First-principles data

trigonal ditantalum nitride (Ta2N) in No. 162, W impurity, rich limits from the elemental reference phases or the onset of spontaneous vacancy formation, neglecting secondary compound phases / optB86b-vdW on r2SCAN geometries (remark: the same calculation in r2SCAN missed its lab check) / Q (V_Ta mechanism, equilibrium, Ta-rich, from the most stable site) 6.11 eV / activation energy for Ta-vacancy-mediated diffusion at equilibrium under N-rich conditions, referenced to the most stable site 4.56 eV
TaC in Fm-3m, dissolved Mo, rich limits set by the pure elements or spontaneous vacancies, ignoring other compounds / r2SCAN (remark: this method missed its lab check; this route is in doubt) / Q (V_Ta mechanism, equilibrium, Ta-rich, from the most stable site) 7.47 eV / activation energy for Ta-vacancy-mediated diffusion at equilibrium under C-rich conditions, referenced to the most stable site 6.84 eV
TaN in P-6m2, dissolved Ti, rich limits set by the pure elements or spontaneous vacancies, ignoring other compounds / optB86b-vdW on r2SCAN geometries (remark: the same calculation in r2SCAN missed its lab check; this route is in doubt) / Q (V_Ta mechanism, equilibrium, Ta-rich, from the most stable site) 7.17 eV / activation energy for Ta-vacancy-mediated diffusion at equilibrium under N-rich conditions, referenced to the most stable site 4.50 eV
Ta2C in P-3m1, dissolved Ru, rich limits set by the pure elements or spontaneous vacancies, ignoring other compounds / PBEsol on r2SCAN geometries (remark: the same calculation in r2SCAN missed its lab check; this route is in doubt) / Q (V_Ta mechanism, equilibrium, Ta-rich, from the most stable site) 8.20 eV / activation energy for Ta-vacancy-mediated diffusion at equilibrium under C-rich conditions, referenced to the most stable site 7.20 eV
hexagonal tantalum disilicide (TaSi2) in No. 180, Mn impurity, rich limits from the elemental reference phases or the onset of spontaneous vacancy formation, neglecting secondary compound phases / optB86b-vdW on r2SCAN geometries (remark: the same calculation in r2SCAN missed its lab check; this route is in doubt) / Q (V_Ta mechanism, equilibrium, Ta-rich, from the most stable site) 9.26 eV / activation energy for Ta-vacancy-mediated diffusion at equilibrium under Si-rich conditions, referenced to the most stable site 7.06 eV